[transition-state theory on HSE06-D3(BJ)//r2SCAN+rVV10] a-Si3N4 with 4.3 NH2/nm² and 4.3 NH/nm², phenol adsorbed, 1.16 nm² supercell (remark: not checked against measurements; one patch of a glass that a learned potential made; the slab has a lower form): Arrhenius activation energy of molecular desorption (250 °C) = 1.09 eV, log10 of the rate constant of molecular desorption in s⁻¹ (150 °C) = 4.8, log10 of the rate constant of molecular desorption in s⁻¹ (250 °C) = 7.3, log10 of the rate constant of molecular desorption in s⁻¹ (350 °C) = 8.9, log10 of the rate constant of molecular desorption in s⁻¹ (450 °C) = 10.1
[transition-state theory on r2SCAN+rVV10] methylated amorphous SiO2 (a model of SiOCH), with 2.8 Si-CH3 and 1.4 OH per nm², bis(ethylcyclopentadienyl)ruthenium adsorbed on a full inhibitor layer of tris(dimethylamino)(methyl)silane (bound by SiMe(NMe2)3 + H* → SiC5H15N2* + C2H7N; 0.7 per nm²), 1.45 nm² cell (remark: not checked against measurements; one patch of a glass that a learned potential made; the slab may have a lower form; with estimated vibrations): Arrhenius activation energy of molecular desorption (250 °C) = 0.60 eV, log10 of the prefactor of molecular desorption in s⁻¹ (250 °C) = 18.2, log10 of the rate constant of molecular desorption in s⁻¹ (150 °C) = 11.1, log10 of the rate constant of molecular desorption in s⁻¹ (250 °C) = 12.5
[transition-state theory on HSE06-D3(BJ)//r2SCAN+rVV10] a-HfO2 (6.7 OH/nm²), dichlorobis(cyclopentadienyl)hafnium adsorbed on a full inhibitor layer of bis(dimethylamino)dimethylsilane (bound by SiMe2(NMe2)2 + H* → SiC4H12N* + C2H7N; 1.7 per nm²), less one molecule per cell,, 1.19 nm² supercell (remark: not checked against measurements; one patch of a glass that a learned potential made; with estimated vibrations): Arrhenius activation energy of molecular desorption (250 °C) = 1.50 eV, log10 of the rate constant of molecular desorption in s⁻¹ (150 °C) = -0.2, log10 of the rate constant of molecular desorption in s⁻¹ (250 °C) = 3.2, log10 of the rate constant of molecular desorption in s⁻¹ (350 °C) = 5.5
[transition-state theory on optB88-vdW//r2SCAN+rVV10] amorphous Si2N2O surface terminated with 1.7 NH2, 3.4 OH and 3.4 NH groups per nm², aniline adsorbed, 1.18 nm² supercell (remark: not checked against measurements; one patch of a glass that a learned potential made; the slab has a lower form): Arrhenius activation energy of molecular desorption (250 °C) = 0.81 eV, log10 of the rate constant of molecular desorption in s⁻¹ (150 °C) = 7.5, log10 of the rate constant of molecular desorption in s⁻¹ (250 °C) = 9.4, log10 of the rate constant of molecular desorption in s⁻¹ (350 °C) = 10.6, log10 of the rate constant of molecular desorption in s⁻¹ (450 °C) = 11.5
[transition-state theory on rev-vdW-DF2//r2SCAN+rVV10] amorphous WO3 with 4.1 OH per nm² (a model of tungsten's native oxide), 3-hexyne adsorbed, 1.46 nm² cell (remark: not checked against measurements; one patch of a glass that a learned potential made): Arrhenius activation energy of molecular desorption (250 °C) = 0.72 eV, log10 of the rate constant of molecular desorption in s⁻¹ (150 °C) = 8.4, log10 of the rate constant of molecular desorption in s⁻¹ (250 °C) = 10.0, log10 of the rate constant of molecular desorption in s⁻¹ (350 °C) = 11.1, log10 of the rate constant of molecular desorption in s⁻¹ (450 °C) = 11.9
[transition-state theory on rev-vdW-DF2//r2SCAN+rVV10] clean molybdenum (110) surface, bis(cyclopentadienyl)ruthenium adsorbed, 1.12 nm² supercell (remark: this method missed its lab check on desorption; crowded by its periodic images; the adsorbed molecule has a nearly broken bond): Arrhenius activation energy of molecular desorption (250 °C) = 3.70 eV, log10 of the rate constant of molecular desorption in s⁻¹ (150 °C) = -26.9, log10 of the rate constant of molecular desorption in s⁻¹ (250 °C) = -18.5, log10 of the rate constant of molecular desorption in s⁻¹ (350 °C) = -12.8, log10 of the rate constant of molecular desorption in s⁻¹ (450 °C) = -8.7
[transition-state theory on optB88-vdW//r2SCAN+rVV10] a-Al2O3 (7.2 OH/nm²), Si3H8 adsorbed, 1.11 nm² supercell (remark: not checked against measurements; includes a surface proton's move; one patch of a glass that a learned potential made; the slab has a lower form): Arrhenius activation energy of molecular desorption (250 °C) = 0.83 eV, log10 of the rate constant of molecular desorption in s⁻¹ (150 °C) = 7.3, log10 of the rate constant of molecular desorption in s⁻¹ (250 °C) = 9.3, log10 of the rate constant of molecular desorption in s⁻¹ (350 °C) = 10.5, log10 of the rate constant of molecular desorption in s⁻¹ (450 °C) = 11.4
[transition-state theory on optB88-vdW//r2SCAN+rVV10] bare Ru(0001), bis(2,4-dimethylpentadienyl)ruthenium adsorbed on a full inhibitor layer of acetylacetone (enol) (bound by Hacac → C5H7O2* + ½ H2; 2.5 per nm²), less one molecule per cell,, 1.57 nm² cell (remark: not checked against measurements; with estimated vibrations): Arrhenius activation energy of molecular desorption (250 °C) = 1.09 eV, log10 of the rate constant of molecular desorption in s⁻¹ (150 °C) = 5.9, log10 of the rate constant of molecular desorption in s⁻¹ (250 °C) = 8.4, log10 of the rate constant of molecular desorption in s⁻¹ (350 °C) = 10.1
[transition-state theory on optB88-vdW//r2SCAN+rVV10] clean (100) surface of TiN, 3-hexyne adsorbed, 1.16 nm² supercell (remark: not checked against measurements): Arrhenius activation energy of molecular desorption (250 °C) = 0.91 eV, log10 of the rate constant of molecular desorption in s⁻¹ (150 °C) = 7.0, log10 of the rate constant of molecular desorption in s⁻¹ (250 °C) = 9.1, log10 of the rate constant of molecular desorption in s⁻¹ (350 °C) = 10.5, log10 of the rate constant of molecular desorption in s⁻¹ (450 °C) = 11.5
[transition-state theory on r2SCAN+rVV10] clean copper (111) surface, tricarbonyl(1,3-cyclohexadiene)ruthenium adsorbed, 0.88 nm² supercell (remark: a lower, reacted state exists): Arrhenius activation energy of molecular desorption (250 °C) = 1.11 eV, log10 of the prefactor of molecular desorption in s⁻¹ (250 °C) = 18.4, log10 of the rate constant of molecular desorption in s⁻¹ (150 °C) = 5.2, log10 of the rate constant of molecular desorption in s⁻¹ (250 °C) = 7.7, log10 of the rate constant of molecular desorption in s⁻¹ (350 °C) = 9.4, log10 of the rate constant of molecular desorption in s⁻¹ (450 °C) = 10.6
[transition-state theory on r2SCAN+rVV10] amorphous Ta2O5 with 4.7 OH per nm², MoCl5 adsorbed on a full inhibitor layer of butanethiol (bound by BuSH + OH* → C4H9S* + H2O; 3.1 per nm²), 1.27 nm² cell (remark: not checked against measurements; one patch of a glass that a learned potential made; other bonds change too; the slab has a lower form; with estimated vibrations): Arrhenius activation energy of molecular desorption (400 °C) = 1.25 eV, log10 of the prefactor of molecular desorption in s⁻¹ (400 °C) = 16.9, log10 of the rate constant of molecular desorption in s⁻¹ (250 °C) = 4.8, log10 of the rate constant of molecular desorption in s⁻¹ (400 °C) = 7.6, log10 of the rate constant of molecular desorption in s⁻¹ (550 °C) = 9.2
[transition-state theory on optB88-vdW//r2SCAN+rVV10] Cu2O(100) surface bearing 5.6 bridging OH groups per nm², representing the native oxide of copper, bis(ethylcyclopentadienyl)ruthenium adsorbed on a full inhibitor layer of aniline (bound by aniline + OH* → C6H6N* + H2O; 4.2 per nm²), 1.43 nm² supercell (remark: not checked against measurements; with estimated vibrations): Arrhenius activation energy of molecular desorption (250 °C) = 0.80 eV, log10 of the rate constant of molecular desorption in s⁻¹ (150 °C) = 8.7, log10 of the rate constant of molecular desorption in s⁻¹ (250 °C) = 10.5, log10 of the rate constant of molecular desorption in s⁻¹ (350 °C) = 11.7
[transition-state theory on optB88-vdW//r2SCAN+rVV10] clean tungsten (110) surface, HfCl4 adsorbed on a full inhibitor layer of benzenethiol (bound by PhSH → C6H5* + S* + ½ H2; 2.0 per nm²), less one molecule per cell,, 1.48 nm² supercell (remark: not checked against measurements; with estimated vibrations): Arrhenius activation energy of molecular desorption (250 °C) = 2.32 eV, log10 of the rate constant of molecular desorption in s⁻¹ (150 °C) = -9.3, log10 of the rate constant of molecular desorption in s⁻¹ (250 °C) = -4.0, log10 of the rate constant of molecular desorption in s⁻¹ (350 °C) = -0.5
[transition-state theory on r2SCAN+rVV10] bare WC(0001), ending in W, MoOCl4 adsorbed, 0.88 nm² cell (remark: not checked against measurements): Arrhenius activation energy of molecular desorption (250 °C) = 3.72 eV, log10 of the prefactor of molecular desorption in s⁻¹ (250 °C) = 17.0, log10 of the rate constant of molecular desorption in s⁻¹ (150 °C) = -27.3, log10 of the rate constant of molecular desorption in s⁻¹ (250 °C) = -18.8, log10 of the rate constant of molecular desorption in s⁻¹ (350 °C) = -13.1, log10 of the rate constant of molecular desorption in s⁻¹ (450 °C) = -8.9
[transition-state theory on rev-vdW-DF2//r2SCAN+rVV10] bare Pt(111), MoCl5 adsorbed on a full inhibitor layer of ethanol (bound by EtOH → C2H5O* + ½ H2; 4.2 per nm²), 1.67 nm² cell (remark: not checked against measurements; the reference layer relaxed to a lower form; with estimated vibrations): Arrhenius activation energy of molecular desorption (400 °C) = 0.70 eV, log10 of the rate constant of molecular desorption in s⁻¹ (250 °C) = 11.3, log10 of the rate constant of molecular desorption in s⁻¹ (400 °C) = 12.9
[transition-state theory on optB88-vdW//r2SCAN+rVV10] a-TiO2 (4.1 OH/nm²), HfCl4 adsorbed on a full inhibitor layer of 3-hexyne (bound by hexyne + H* → C6H11*; 2.7 per nm²), 1.46 nm² supercell (remark: not checked against measurements; one patch of a glass that a learned potential made; with estimated vibrations): Arrhenius activation energy of molecular desorption (250 °C) = 1.83 eV, log10 of the rate constant of molecular desorption in s⁻¹ (150 °C) = -4.0, log10 of the rate constant of molecular desorption in s⁻¹ (250 °C) = 0.2, log10 of the rate constant of molecular desorption in s⁻¹ (350 °C) = 3.0
[transition-state theory on ωB97M-V//r2SCAN+rVV10] hydroxylated m-ZrO2(-111) with 4.5 bridging OH/nm², tricarbonyl(trimethylenemethane)ruthenium adsorbed on a full inhibitor layer of butanethiol (bound by BuSH + OH* → C4H9S* + H2O; 3.0 per nm²), less one molecule per cell,, 1.33 nm² supercell (remark: not checked against measurements; with estimated vibrations): Arrhenius activation energy of molecular desorption (250 °C) = 1.02 eV, log10 of the rate constant of molecular desorption in s⁻¹ (150 °C) = 5.9, log10 of the rate constant of molecular desorption in s⁻¹ (250 °C) = 8.2, log10 of the rate constant of molecular desorption in s⁻¹ (350 °C) = 9.8